First-principles data

second intermediate in the aqueous cleavage of the Si-O bond of Si(OSi(OH)3)F2-OSi(OH)3 (a cluster model of SiO2) by water (helped by H3PO4), 3 further explicit waters, etchant at 1 mol/L, associative path; at this point: adduct by ωB97M-V/SMD//B3LYP-D4 → Wiberg bond order (WBO) of the silicon–oxygen bond to the leaving group 0.49, intrinsic atomic orbital partial charge on the central silicon atom 1.97 e, net atomic charge of the leaving O from IAO population analysis -0.99 e
first transition state in the aqueous cleavage of the Si-O bond of Si(OH)3-OSi(CH3)3 (a cluster model of a silylated oxide or low-k film) by HF with H3O⁺, 3 further explicit waters, etchant at 1 mol/L, its parts already together, associative path; at this point: Si-F forms and 3 H transfers by ωB97M-V/SMD//B3LYP-D4 → Wiberg bond order (WBO) of the silicon–oxygen bond to the leaving group 0.74, intrinsic atomic orbital partial charge on the central silicon atom 1.91 e, net atomic charge of the leaving O from IAO population analysis -1.00 e, Wiberg bond index of the forming Si–F bond 0.22
intermediate II of the aqueous-phase, HF-assisted hydrolysis of Si–O in Si(OH)$_2$F–OSi(OH)$_3$ (SiO$_2$ cluster), 3 further explicit waters, etchant at 1 mol/L, associative path; at this point: adduct by ωB97M-V/SMD//B3LYP-D4 → Wiberg bond order (WBO) of the silicon–oxygen bond to the leaving group 0.38, intrinsic atomic orbital partial charge on the central silicon atom 1.94 e, net atomic charge of the leaving O from IAO population analysis -0.86 e
the third intermediate in the aqueous cleavage of the Si-O bond of SiF3-OSiH3 (a cluster model of SiO2) by H2O2 (keeping its O-O bond), 3 further explicit waters, etchant at 1 mol/L, associative path; at this point: adduct by ωB97M-V/SMD//B3LYP-D4 → Wiberg bond order (WBO) of the silicon–oxygen bond to the leaving group 0.40, intrinsic atomic orbital partial charge on the central silicon atom 1.96 e, net atomic charge of the leaving O from IAO population analysis -0.83 e
the third transition state in the aqueous cleavage of the Si-O bond of Si(OH)F2-OSi(OH)3 (a cluster model of SiO2) by HF with HCl, 3 further explicit waters, etchant at 1 mol/L, its parts already together, associative path; at this point: Si-O breaks by ωB97M-V/SMD//B3LYP-D4 → Wiberg bond order (WBO) of the silicon–oxygen bond to the leaving group 0.25, intrinsic atomic orbital partial charge on the central silicon atom 2.07 e, net atomic charge of the leaving O from IAO population analysis -0.87 e
the second transition state in the aqueous cleavage of the Si-O bond of SiF3-OSi(OH)3 (a cluster model of SiO2) by water (helped by acetic acid), 3 further explicit waters, etchant at 1 mol/L, associative path; at this point: Si-O forms by ωB97M-V/SMD//B3LYP-D4 → Wiberg bond order (WBO) of the silicon–oxygen bond to the leaving group 0.65, intrinsic atomic orbital partial charge on the central silicon atom 2.00 e, net atomic charge of the leaving O from IAO population analysis -1.02 e, Wiberg bond index of the forming Si–O bond 0.09
first transition state in the aqueous cleavage of the Si-O bond of SiF-O at a corner of the cage Si4O6, whose other corners bear H (a cluster model of SiO2) by water (helped by H3PO4), 3 further explicit waters, etchant at 1 mol/L, associative path; at this point: Si-O forms by ωB97M-V/SMD//B3LYP-D4 → Wiberg bond order (WBO) of the silicon–oxygen bond to the leaving group 0.70, intrinsic atomic orbital partial charge on the central silicon atom 1.97 e, net atomic charge of the leaving O from IAO population analysis -1.01 e, Wiberg bond index of the forming Si–O bond 0.14
the first intermediate in the aqueous cleavage of the Si-O bond of Si(OSiH3)F2-OSiH3 (a cluster model of SiO2) by acid hydrolysis with H3O⁺, 2 further explicit waters, etchant at 1 mol/L, associative path; at this point: adduct by ωB97M-V/SMD//B3LYP-D4 → Wiberg bond order (WBO) of the silicon–oxygen bond to the leaving group 0.66, intrinsic atomic orbital partial charge on the central silicon atom 1.99 e, net atomic charge of the leaving O from IAO population analysis -0.99 e